Formula; Symmetry; Case; Functional; Remark; Result
K4PBr; R-3m; on the lattice of K4PCl; rev-vdW-DF2; doubtful; density of states within about 0.2 eV of the Fermi energy 0.123 states/eV per atom
tetragonal CuIn4 intermetallic; I4/mmm, #139; -; RPBE; -; density of states within about 0.2 eV of the Fermi energy 0.392 states/eV per atom
AlCTi2 MAX phase; -; -; DFT-r2SCAN; -; density of states within about 0.2 eV of the Fermi energy 0.324 states/eV per atom
trigonal CCrHfN; P3m1, #156; -; DFT-PBE; -; "density of states within about 0.2 eV of the Fermi energy 0.436 states/eV per atom; mean carrier speed at the Fermi energy 2.971 10⁵ m/s"
orthorhombic ZrAl2Sn intermetallic; Pmm2, #25; -; WC; -; density of states within about 0.2 eV of the Fermi energy 0.418 states/eV per atom
cubic MnFeAuAl intermetallic; F-43m, #216; same cell size and shape as MnFeNiAl; SCAN; -; "density of states within about 0.2 eV of the Fermi energy 0.312 states/eV per atom; mean carrier speed at the Fermi energy 5.443 10⁵ m/s; spin polarization near the Fermi level 64.32 %; highest spin magnetic moment among all atomic sites 3.165 μB"
B1 zirconium(III) nitride; -; (001) biaxial strain, ε = +1.6%; WC; -; "density of states within about 0.2 eV of the Fermi energy 0.335 states/eV per atom; mean carrier speed at the Fermi energy 10.06 10⁵ m/s; E_strained − E_unstrained 12.17 meV/atom; mean in-plane stress (negative in compression) 9.557 GPa"
PbSi2Ge3; P3m1; -; DFT-PBE; -; density of states within about 0.2 eV of the Fermi energy 0.140 states/eV per atom
orthorhombic calcium cadmium sulfide (CaCd2S3); Cmmm, #65; same cell size and shape as SrCd2S3; DFT-PBEsol; -; density of states within about 0.2 eV of the Fermi energy 0.177 states/eV per atom
white tin (elemental tin); -; biaxially strained by +3% in the (001) plane, cell otherwise fixed; DFT-PBEsol; -; "density of states within about 0.2 eV of the Fermi energy 0.502 states/eV per atom; mean carrier speed at the Fermi energy 12.49 10⁵ m/s; E_strained − E_unstrained 17.24 meV/atom; mean in-plane stress (negative in compression) 3.416 GPa"
Cd2PdIn; F-43m; on the lattice of Mg2PdIn; WC; -; "density of states within about 0.2 eV of the Fermi energy 0.238 states/eV per atom; mean carrier speed at the Fermi energy 12.36 10⁵ m/s"
orthorhombic tantalum zirconium niobium silicide (TaZr2NbSi4); Pmmm, #47; -; SCAN; -; density of states within about 0.2 eV of the Fermi energy 0.457 states/eV per atom